Calculated properties

Crystal; Symmetry; Case; Method; Remark; Result
Mg-Zn-Ga compound Mg₆ZnGa₂; P6̄2m, no. 189; -; r²SCAN; -; density of states within about 0.2 eV of the Fermi energy 0.424 states/eV per atom
Y-Au-Al compound Y₄AuAl₃; Pmm2, no. 25; -; BEEF-vdW; -; density of states within about 0.2 eV of the Fermi energy 0.937 states/eV per atom
Ta₂In₂C (tantalum indium carbide); R3̄m, no. 166; -; v2-sregTM; -; density of states within about 0.2 eV of the Fermi energy 0.374 states/eV per atom
YIr₂Si₂ (yttrium iridium silicide); P4/nmm, no. 129; ε_[001] = +1.2%, uniaxial; r²SCAN; -; "density of states within about 0.2 eV of the Fermi energy 0.480 states/eV per atom; E_strain 1.237 meV/atom; stress along the uniaxial loading direction (positive for tension) 2.137 GPa"
Pd-In-Sn compound Pd₃In₂Sn₃; R3̄m, no. 166; -; r2SCAN+rVV10; -; density of states within about 0.2 eV of the Fermi energy 0.335 states/eV per atom
Mg₃YTe₄ (magnesium yttrium telluride); Cmmm, no. 65; -; HSE; -; density of states within about 0.2 eV of the Fermi energy 0.285 states/eV per atom
La-Co-Zn compound LaCo₂Zn₂; I4/mmm, no. 139; constrained to the LaPt₂Zn₂ lattice; LAK; -; "density of states within about 0.2 eV of the Fermi energy 0.736 states/eV per atom; spin polarization P close to the Fermi level -37.37 %; max. atomic spin moment m_s 1.927 μ_B"
Ti₃W₃C₄ (titanium tungsten carbide); P3m1, no. 156; -; GGA-PBEsol; -; density of states within about 0.2 eV of the Fermi energy 0.704 states/eV per atom
Pd3RhNi; Cm; -; GGA-PBEsol; -; "density of states within about 0.2 eV of the Fermi energy 1.638 states/eV per atom; spin polarization P close to the Fermi level -12.86 %; max. atomic spin moment m_s 0.836 μ_B"
Zr₂GeBiTe₂; P4̄m2, no. 115; -; M06-SX; -; density of states within about 0.2 eV of the Fermi energy 0.226 states/eV per atom
AlB2-type PuB₂; P6/mmm, no. 191; ε_[0001] = +2%, uniaxial; r²SCAN; not the ground state; "density of states within about 0.2 eV of the Fermi energy 1.013 states/eV per atom; average Fermi velocity 2.384 10⁵ m/s; spin polarization P close to the Fermi level 53.42 %; max. atomic spin moment m_s 4.191 μ_B; E_strain 4.027 meV/atom; stress along the uniaxial loading direction (positive for tension) 5.451 GPa"
Hf-Au compound Hf₅Au₃; P4/mmm, no. 123; -; BEEF-vdW; -; density of states within about 0.2 eV of the Fermi energy 0.738 states/eV per atom
Sc₄AsSe₃; Cmmm, no. 65; ε_[010] = +3%, uniaxial; GGA-PBEsol; -; "density of states within about 0.2 eV of the Fermi energy 0.475 states/eV per atom; E_strain 9.494 meV/atom; stress along the uniaxial loading direction (positive for tension) 5.107 GPa"
Pt-Cu-In compound PtCu₆In; P6̄m2, no. 187; pressure: 7.5 GPa; r²SCAN; -; density of states within about 0.2 eV of the Fermi energy 0.320 states/eV per atom
Ir-Sn compound Ir₃Sn₄; C2/m, no. 12; ε_[100] = -3.6%, uniaxial; GGA-PBEsol; -; "density of states within about 0.2 eV of the Fermi energy 0.540 states/eV per atom; E_strain 11.43 meV/atom; stress along the uniaxial loading direction (positive for tension) -5.139 GPa"
Pt-Ag-Au compound Pt₆AgAu; P4/mmm, no. 123; -; TPSS; -; density of states within about 0.2 eV of the Fermi energy 0.925 states/eV per atom